First-principles data

formula, space group, functional, remark, result, expt.
Cu3SbSe4, I-42m, HSE06 hybrid DFT, doubtful, computed lowest direct bandgap 0.262 eV, band gap 0.31 eV (298 K)
Ga2STe2, No. 44, r2SCAN meta-GGA, -, a-axis length 4.139 Å; lattice parameter b 12.02 Å; lattice parameter c 5.881 Å; density 4.845 g/cm3; mean nearest-neighbour (NN) spacing 2.395 Å, -